Simulation summary

| Crystal | Space group | System | Theory | Theoretical bandgap energy [eV] |
|---|---|---|---|---|
| InGa5N6 | Cm | +1% uniaxial strain along [100] | PBE0@PBE | 3.04 |